| Compound | Space group | System | Functional | Net spin moment of the cell [μB] | Largest spin moment on one atom [μB] |
|---|---|---|---|---|---|
| Gd2Ge2O7 | P1 | Sn substituting for Ge (site 4 of 4), 1 in 8 | r2SCAN | 56 | 6.943 |